{"compound": "ScAuO2", "space_group": "P63/mmc", "method": "DFT (PBEsol)", "remark": "without LO-TO splitting", "ω_max(Γ) [cm-1]": 692}
{"compound": "Ti3Ru", "space_group": "Fm-3m", "method": "MACE-MPA-0 (machine-learned potential)", "remark": "without LO-TO splitting", "ω_max(Γ) [cm-1]": 203}
{"compound": "CaScRh2", "space_group": "P4/mmm", "method": "PET-OMat-S (machine-learned potential)", "remark": "without LO-TO splitting", "ω_max(Γ) [cm-1]": 259}
{"compound": "Cd4TaNbN6", "space_group": "C2", "method": "hybrid DFT (HSE06)", "remark": "without LO-TO splitting", "ω_max(Γ) [cm-1]": 790}
{"compound": "ZnAlAsS", "space_group": "R3m", "system": "biaxially strained by +2% in the (10-10) plane", "method": "DFT (PBEsol)", "remark": "without LO-TO splitting", "ω_max(Γ) [cm-1]": 387}
{"compound": "GeSbTe3", "space_group": "R3m", "system": "-2.4% strain along the [1-100] axis, no transverse cell relaxation", "method": "r2SCAN+rVV10", "remark": "without LO-TO splitting", "ω_max(Γ) [cm-1]": 197}
{"compound": "TaRu2Al", "space_group": "I-4m2", "method": "MACE-MPA-0 (machine-learned potential)", "remark": "without LO-TO splitting", "ω_max(Γ) [cm-1]": 269}
{"compound": "Mg3Zn3S2Se4", "space_group": "Cm", "system": "-1% [010] uniaxial strain", "method": "DFT (r2SCAN)", "remark": "without LO-TO splitting", "ω_max(Γ) [cm-1]": 353}
{"compound": "KNaHgF6", "space_group": "P312", "method": "DFT (r2SCAN)", "remark": "without LO-TO splitting", "ω_max(Γ) [cm-1]": 454}
{"compound": "AgTlSe2", "space_group": "R-3m", "system": "+2.4% biaxial strain parallel to (11-20), zero out-of-plane strain", "method": "PET-MAD-S 1.6 (machine-learned potential)", "remark": "without LO-TO splitting", "ω_max(Γ) [cm-1]": 109}
{"compound": "Mg2CdZnTe4", "space_group": "P-4m2", "system": "+3% biaxial strain parallel to (110), zero out-of-plane strain", "method": "LDA+U", "remark": "without LO-TO splitting", "ω_max(Γ) [cm-1]": 276}
{"compound": "Al3Pt", "space_group": "Pm-3m", "method": "HSEsol", "remark": "without LO-TO splitting", "ω_max(Γ) [cm-1]": 356}